YScSi2O7 in P2/c was studied in diffusion Monte Carlo on cohesion (with LDA's fixed nodes), where its cohesive energy by diffusion Monte Carlo equals 6.933 eV per atom.
Within diffusion Monte Carlo on cohesion (with LDA's fixed nodes), Sr₂CaP₂O₈ in No. 166 is found to have a cohesive energy by diffusion Monte Carlo of 5.79 eV per atom.
Within diffusion Monte Carlo on cohesion (with LDA's fixed nodes), NaPO₃ in No. 2 is found to have a cohesive energy by diffusion Monte Carlo of 4.99 eV per atom.
AsSe₂ in No. 5 was studied in diffusion Monte Carlo on cohesion (with LDA's fixed nodes), where its cohesive energy by diffusion Monte Carlo equals 2.69 eV per atom.
Within diffusion Monte Carlo on cohesion (with LDA's fixed nodes), CaAs2 in Pna21 is found to have a cohesive energy by diffusion Monte Carlo of 3.23 eV per atom.
TeBr in No. 12 was studied in diffusion Monte Carlo on cohesion (with LDA's fixed nodes), where its cohesive energy by diffusion Monte Carlo equals 2.068 eV per atom.
the calcium magnesium telluride CaMgTe₂ in No. 166 was studied in diffusion Monte Carlo on cohesion (with LDA's fixed nodes), where its cohesive energy by diffusion Monte Carlo equals 3.54 eV per atom.
NaKSO₄ in No. 156 was studied in diffusion Monte Carlo on cohesion (with LDA's fixed nodes), where its cohesive energy by diffusion Monte Carlo equals 4.26 eV per atom.
Within diffusion Monte Carlo on cohesion (with LDA's fixed nodes), CsSbO₂ in No. 15 is found to have a cohesive energy by diffusion Monte Carlo of 3.89 eV per atom.
BeMgSi₂P₄ in No. 82 was studied in diffusion Monte Carlo on cohesion (with LDA's fixed nodes), where its cohesive energy by diffusion Monte Carlo equals 3.91 eV per atom.
Within diffusion Monte Carlo on cohesion (with LDA's fixed nodes), the potassium strontium bromide K₆SrBr₈ in No. 225 is found to have a cohesive energy by diffusion Monte Carlo of 3.343 eV per atom.
Within diffusion Monte Carlo on cohesion (with LDA's fixed nodes), Rb₂AsS₃ in No. 12 is found to have a cohesive energy by diffusion Monte Carlo of 3.17 eV per atom.